N4 O1 Ti5 (C2/m) by DFT-r2SCAN → r2SCAN pairing gap variation over the Fermi surface, with spin-orbit correction if any 43 %, clean-limit λL (r2SCAN, SOC-corrected where applicable) 49 nm, coherence length ξ of the defect-free superconductor from r2SCAN, with any correction for spin-orbit interaction 27 nm, r2SCAN λ⟨ω²⟩ with spin-orbit correction where applied 1252 meV², ω_log (r2SCAN, with any SOC correction) 32.8 meV, clean-limit depairing current density 155 MA/cm²
rubidium manganese nitride (RbMnN2) (Fd-3m) by DFT-r2SCAN → r2SCAN pairing gap variation over the Fermi surface, with spin-orbit correction if any 20 %, clean-limit λL (r2SCAN, SOC-corrected where applicable) 58 nm, coherence length ξ of the defect-free superconductor from r2SCAN, with any correction for spin-orbit interaction 29 nm, r2SCAN λ⟨ω²⟩ with spin-orbit correction where applied 1975 meV², electron-phonon-coupling-weighted log-average phonon energy 36.6 meV
NiP3 (Im-3) by DFT-r2SCAN → r2SCAN pairing gap variation over the Fermi surface, with spin-orbit correction if any 35 %, clean-limit λL (r2SCAN, SOC-corrected where applicable) 91 nm, ξ0 (clean limit) 53 nm, r2SCAN λ⟨ω²⟩ with spin-orbit correction where applied 883 meV², ω_log (r2SCAN, with any SOC correction) 34.8 meV
Zr2Nb2Zn intermetallic (P4/mmm) by DFT-r2SCAN → r2SCAN pairing gap variation over the Fermi surface, with spin-orbit correction if any 56 %, clean-limit λL (r2SCAN, SOC-corrected where applicable) 62 nm, coherence length ξ of the defect-free superconductor from r2SCAN, with any correction for spin-orbit interaction 47 nm, r2SCAN λ⟨ω²⟩ with spin-orbit correction where applied 222 meV², ω_log (r2SCAN, with any SOC correction) 14.6 meV, clean-limit depairing current density 56 MA/cm²
ZrNb2 intermetallic (P63/mmc) by DFT-r2SCAN → r2SCAN pairing gap variation over the Fermi surface, with spin-orbit correction if any 46 %, clean-limit λL (r2SCAN, SOC-corrected where applicable) 76 nm, coherence length ξ of the defect-free superconductor from r2SCAN, with any correction for spin-orbit interaction 25 nm, r2SCAN λ⟨ω²⟩ with spin-orbit correction where applied 212 meV², electron-phonon-coupling-weighted log-average phonon energy 13.1 meV
yttrium boride (YB) (R-3m) by DFT-r2SCAN → r2SCAN pairing gap variation over the Fermi surface, with spin-orbit correction if any 86 %, clean-limit λL (r2SCAN, SOC-corrected where applicable) 61 nm, coherence length ξ of the defect-free superconductor from r2SCAN, with any correction for spin-orbit interaction 69 nm, r2SCAN λ⟨ω²⟩ with spin-orbit correction where applied 554 meV², electron-phonon-coupling-weighted log-average phonon energy 19.9 meV
B2 Mo4 Si1 Tc1 (Amm2) by DFT-r2SCAN → r2SCAN pairing gap variation over the Fermi surface, with spin-orbit correction if any 21 %, clean-limit λL (r2SCAN, SOC-corrected where applicable) 66 nm, coherence length ξ of the defect-free superconductor from r2SCAN, with any correction for spin-orbit interaction 34 nm, r2SCAN λ⟨ω²⟩ with spin-orbit correction where applied 526 meV², ω_log (r2SCAN, with any SOC correction) 21.4 meV